| Formula | Symmetry | System | Theory | Remark | Result |
|---|---|---|---|---|---|
| molybdenum phosphide (MoP) | P-6m2 | interstitial C atom (C_{i}), energetically most favorable site, C supplied by CH4 precursor, H2 given off | PBEsol on rescaled r2SCAN geometries | not checked against measurements | solution energy without ZPE correction 5.11 eV; zero-point-corrected dissolution energy (zero-point term from r²SCAN) 4.55 eV |
| zirconium carbide (ZrC) | Fm-3m | Pt substituting for C (Pt_{C}), rich limits from the elemental reference phases or the onset of spontaneous vacancy formation, neglecting secondary compound phases | r2SCAN | not checked against measurements | solution energy of Pt under Zr-rich conditions, relative to bulk Pt 2.10 eV; solution energy of Pt under C-rich conditions, relative to bulk Pt 3.25 eV |
| Ru | P63/mmc | Be on Ru's site | PBEsol on r2SCAN geometries | not checked against measurements | heat of solution of Be from bulk beryllium 0.54 eV |
| TiN | Fm-3m | interstitial In | RPBE on r2SCAN geometries | not checked against measurements; it pushes an atom of Ti off its site | heat of solution of In from bulk indium 14.01 eV |
| VSi2 | P6222 | S trapped at a vacancy of Si, S next to 5 V and 7 Si, including the vacancy's formation, S taken from H2S with release of H2, removed Si referred to the pure element | r2SCAN | not checked against measurements | solution energy without ZPE correction 1.02 eV; heat of solution with zero-point correction 0.94 eV |
| nickel disilicide (NiSi2) | Fm-3m | Li substituting for Ni (Li_{Ni}), rich limits from the elemental reference phases or the onset of spontaneous vacancy formation, neglecting secondary compound phases | r2SCAN | not checked against measurements | solution energy of Li under Ni-rich conditions, relative to bulk Li 2.07 eV; solution energy of Li under Si-rich conditions, relative to bulk Li 1.73 eV |
| tungsten mononitride (WN) | Pm-3m | vanadium substituting for W, rich limits from the elemental reference phases or the onset of spontaneous vacancy formation, neglecting secondary compound phases | RPBE on r2SCAN geometries | not checked against measurements | solution energy of V under W-rich conditions, relative to bulk V -0.63 eV; solution energy of V under N-rich conditions, relative to bulk V -1.10 eV |
| Ni2Al3 | P-3m1 | Ti on Ni's site | RPBE on r2SCAN geometries | not checked against measurements | dissolution energy of Ti with elemental bulk Ti and Ni as reference states 2.75 eV |
| tungsten carbide (WC) | P-6m2 | fluorine trapped by the tungsten vacancy, F adjacent to 2 W and 6 C, including the cost of creating the W vacancy, relative to gas-phase F2 and pure tungsten | RPBE on rescaled r2SCAN geometries | not checked against measurements | solution energy without ZPE correction 5.51 eV; zero-point-corrected dissolution energy (zero-point term from r²SCAN) 5.57 eV |
| tungsten (W) | Pm-3n | interstitial Br atom (Br_{i}), ground-state site, Br–W coordination number 5, bromine uptake from HBr with H2 evolution | RPBE on rescaled r2SCAN geometries | not checked against measurements | solution energy without ZPE correction 9.55 eV; zero-point-corrected dissolution energy (zero-point term from r²SCAN) 9.58 eV |
| cobalt disilicide (CoSi2) | Fm-3m | Pd substituting for Co (Pd_{Co}), rich limits from the elemental reference phases or the onset of spontaneous vacancy formation, neglecting secondary compound phases | PBEsol on r2SCAN geometries | not checked against measurements | solution energy of Pd under Co-rich conditions, relative to bulk Pd 0.70 eV; solution energy of Pd under Si-rich conditions, relative to bulk Pd -1.04 eV |
| additional titanium atom in the amorphous Al3O3N matrix | - | charge +1, Fermi level at the gap centre, ⟨lowest-energy site⟩ averaged over the simulation cells | PBEsol on r2SCAN geometries | not checked against measurements; a learned potential made the glass; charge or spin leaves the guest in some cells | insertion energy relative to bulk Ti 0.91 eV; solution energy referenced to the isolated Ti atom -4.92 eV |
| additional germanium atom in the amorphous AlN matrix | - | charge +4, Fermi level at the gap centre, ⟨lowest-energy site⟩ averaged over the simulation cells | r2SCAN+rVV10 on r2SCAN geometries | not checked against measurements; a learned potential made the glass | insertion energy relative to bulk Ge 4.98 eV; solution energy referenced to the isolated Ge atom 0.92 eV |
| an extra Ni atom in amorphous As2Se3 | - | charge 0, mean over cells' lowest sites | r2SCAN | not checked against measurements; a learned potential made the glass; the guest binds to a flaw of the glass in some cells | insertion energy relative to bulk Ni -0.40 eV; solution energy referenced to the isolated Ni atom -4.99 eV |
| IrAl | Pm-3m | Rh on Ir's site | RPBE on r2SCAN geometries | not checked against measurements | dissolution energy of Rh with elemental bulk Rh and Ir as reference states -0.31 eV |
| MoN | Pnma | Be on Mo's site, rich limits set by the pure elements or spontaneous vacancies, ignoring other compounds | PBEsol on r2SCAN geometries | not checked against measurements; the perfect host can distort, which makes this less sure | solution energy of Be under Mo-rich conditions, relative to bulk Be 0.49 eV; solution energy of Be under N-rich conditions, relative to bulk Be -0.58 eV |